Task: estimate the r2SCAN+rVV10 shifted to the HSE06 gap result for La2OTe2 (Ibam).
Answer: long-wavelength index of refraction 2.78, optical permittivity ε_opt 7.71, 589 nm refractive index 3.11, static electronic birefringence 0.061, birefringence value (Δn) at λ = 589 nm 0.233 and photon energy hν at the 1 per micron onset of direct absorption 1.93 eV

Task: estimate the r2SCAN+rVV10 shifted to the HSE06 gap result for C8H4N2O2 (P21/c).
Answer: long-wavelength index of refraction 1.88, optical permittivity ε_opt 3.52, 589 nm refractive index 1.95, static electronic birefringence 0.492, birefringence value (Δn) at λ = 589 nm 0.569 and Abbe number (ν_d) 15

Q: What does r2SCAN shifted to the HSE06 gap give for PbRuF6 (P-1)?
A: The long-wavelength index of refraction is 1.74, the optical permittivity ε_opt is 3.04, the 589 nm refractive index is 1.83, the static electronic birefringence is 0.081, the birefringence value (Δn) at λ = 589 nm is 0.172 and the photon energy hν at the 1 per micron onset of direct absorption is 2.32 eV.

Task: estimate the r2SCAN shifted to the HSE06 gap result for cubic Co3Se4.
Answer: long-wavelength index of refraction 4.08, optical permittivity ε_opt 16.7, 589 nm refractive index 3.93, photon energy hν at the 1 per micron onset of direct absorption 1.81 eV, calculated offset of the absorption onset above the band gap 0.62 eV and photon energy hν at the 10 per micron onset of direct absorption 1.85 eV

Q: What does r2SCAN shifted to the HSE06 gap give for GdAg2O4 (C2/c)?
A: The long-wavelength index of refraction is 2.77, the optical permittivity ε_opt is 7.70, the 589 nm refractive index is 2.43, the static electronic birefringence is 0.276, the birefringence value (Δn) at λ = 589 nm is 0.908 and the photon energy hν at the 1 per micron onset of direct absorption is 1.73 eV.

Task: estimate the r2SCAN shifted to the HSE06 gap result for Mg4B2S6O25 (P-3).
Answer: long-wavelength index of refraction 1.58, optical permittivity ε_opt 2.50, 589 nm refractive index 1.59, static electronic birefringence 0.017, birefringence value (Δn) at λ = 589 nm 0.017 and Abbe number (ν_d) 92

Q: What does r2SCAN shifted to the HSE06 gap with spin–orbit coupling give for KTlPb2Cl6 (R3)?
A: The long-wavelength index of refraction is 1.98, the optical permittivity ε_opt is 3.92, the 589 nm refractive index is 2.07, the static electronic birefringence is 0.047, the birefringence value (Δn) at λ = 589 nm is 0.056 and the Abbe number (ν_d) is 13.

Q: What does r2SCAN+rVV10 shifted to the HSE06 gap give for Mg2SnI6 (C2/m)?
A: The long-wavelength index of refraction is 2.27, the optical permittivity ε_opt is 5.17, the 589 nm refractive index is 2.42, the static electronic birefringence is 0.095, the birefringence value (Δn) at λ = 589 nm is 0.118 and the Abbe number (ν_d) is 10.

Q: What does r2SCAN shifted to the HSE06 gap give for Sr2HfO4 (P42/ncm)?
A: The long-wavelength index of refraction is 1.89, the optical permittivity ε_opt is 3.58, the 589 nm refractive index is 1.92, the static electronic birefringence is 0.022, the birefringence value (Δn) at λ = 589 nm is 0.023 and the Abbe number (ν_d) is 43.

Task: estimate the r2SCAN shifted to the HSE06 gap result for La2Be2O5 (C2/c).
Answer: long-wavelength index of refraction 1.98, optical permittivity ε_opt 3.92, 589 nm refractive index 2.01, static electronic birefringence 0.062, birefringence value (Δn) at λ = 589 nm 0.064 and Abbe number (ν_d) 46

Q: What does r2SCAN shifted to the HSE06 gap give for NaEuCr2O8 (I-4m2)?
A: The long-wavelength index of refraction is 2.00, the optical permittivity ε_opt is 3.98, the 589 nm refractive index is 2.06, the static electronic birefringence is 0.136, the birefringence value (Δn) at λ = 589 nm is 0.160 and the Abbe number (ν_d) is 19.

Task: estimate the r2SCAN shifted to the HSE06 gap result for olivine-type Mg2SnS4.
Answer: long-wavelength index of refraction 2.28, optical permittivity ε_opt 5.21, 589 nm refractive index 2.39, static electronic birefringence 0.152, birefringence value (Δn) at λ = 589 nm 0.181 and Abbe number (ν_d) 15

Q: What does r2SCAN shifted to the HSE06 gap give for Y2Cr3O12 (Fddd)?
A: The long-wavelength index of refraction is 2.12, the optical permittivity ε_opt is 4.47, the 589 nm refractive index is 2.21, the static electronic birefringence is 0.106, the birefringence value (Δn) at λ = 589 nm is 0.115 and the Abbe number (ν_d) is 15.

Q: What does r2SCAN+rVV10 shifted to the HSE06 gap give for K4Y3UTe8 (R-3m)?
A: The long-wavelength index of refraction is 2.44, the optical permittivity ε_opt is 5.96, the 589 nm refractive index is 2.41, the static electronic birefringence is 0.205, the birefringence value (Δn) at λ = 589 nm is 0.065 and the photon energy hν at the 1 per micron onset of direct absorption is 1.34 eV.

Task: estimate the r2SCAN+U shifted to the HSE06 gap result for MnH2Se2O8 (P21/c).
Answer: long-wavelength index of refraction 1.70, optical permittivity ε_opt 2.91, 589 nm refractive index 1.73, static electronic birefringence 0.040, birefringence value (Δn) at λ = 589 nm 0.042 and Abbe number (ν_d) 38

Task: estimate the r2SCAN+rVV10 shifted to the HSE06 gap result for AsPSe3 (Ima2).
Answer: long-wavelength index of refraction 2.37, optical permittivity ε_opt 5.63, 589 nm refractive index 2.69, static electronic birefringence 0.585, birefringence value (Δn) at λ = 589 nm 0.896 and photon energy hν at the 1 per micron onset of direct absorption 2.24 eV

Task: estimate the r2SCAN+rVV10 shifted to the HSE06 gap result for Cs3Nd2HoTe6 (C2/m).
Answer: long-wavelength index of refraction 2.48, optical permittivity ε_opt 6.14, 589 nm refractive index 2.79, static electronic birefringence 0.127, birefringence value (Δn) at λ = 589 nm 0.247 and photon energy hν at the 1 per micron onset of direct absorption 2.66 eV

Q: What does r2SCAN+U shifted to the HSE06 gap give for K2Fe(SO4)2·2H2O (P-1)?
A: The long-wavelength index of refraction is 1.58, the optical permittivity ε_opt is 2.49, the 589 nm refractive index is 1.59, the static electronic birefringence is 0.032, the birefringence value (Δn) at λ = 589 nm is 0.034 and the Abbe number (ν_d) is 70.

Q: What does r2SCAN shifted to the HSE06 gap give for K2TiTeO6 (R3)?
A: The long-wavelength index of refraction is 1.84, the optical permittivity ε_opt is 3.39, the 589 nm refractive index is 1.88, the static electronic birefringence is 0.091, the birefringence value (Δn) at λ = 589 nm is 0.105 and the Abbe number (ν_d) is 30.

Q: What does r2SCAN+rVV10 shifted to the HSE06 gap give for BaCuCmSe3 (Cmcm)?
A: The long-wavelength index of refraction is 2.62, the optical permittivity ε_opt is 6.87, the 589 nm refractive index is 2.86, the static electronic birefringence is 0.096, the birefringence value (Δn) at λ = 589 nm is 0.122 and the photon energy hν at the 1 per micron onset of direct absorption is 2.46 eV.

Q: What does r2SCAN shifted to the HSE06 gap give for TbHo2TmN4 (P2/m)?
A: The long-wavelength index of refraction is 3.06, the optical permittivity ε_opt is 9.39, the 589 nm refractive index is 2.93, the static electronic birefringence is 0.003, the birefringence value (Δn) at λ = 589 nm is 0.012 and the photon energy hν at the 1 per micron onset of direct absorption is 1.21 eV.

Task: estimate the r2SCAN+rVV10 shifted to the HSE06 gap result for Sr3GeH2 (Cmcm).
Answer: long-wavelength index of refraction 3.27, optical permittivity ε_opt 10.7, 589 nm refractive index 3.33, static electronic birefringence 0.210, birefringence value (Δn) at λ = 589 nm 1.759 and photon energy hν at the 1 per micron onset of direct absorption 0.90 eV

Q: What does r2SCAN+rVV10 shifted to the HSE06 gap give for C7H8AgN5O3 (P-1)?
A: The long-wavelength index of refraction is 1.81, the optical permittivity ε_opt is 3.29, the 589 nm refractive index is 1.86, the static electronic birefringence is 0.333, the birefringence value (Δn) at λ = 589 nm is 0.368 and the Abbe number (ν_d) is 25.

Task: estimate the r2SCAN shifted to the HSE06 gap result for Rb2KHoF6 (P21/c).
Answer: long-wavelength index of refraction 1.42, optical permittivity ε_opt 2.01, 589 nm refractive index 1.42, static electronic birefringence 0.002, birefringence value (Δn) at λ = 589 nm 0.002 and Abbe number (ν_d) 100